With r²SCAN, we obtain for the Σ59 (553)[1-10] symmetric tilt grain boundary in fcc Al a shortest Al-Al distance of 2.66 Å.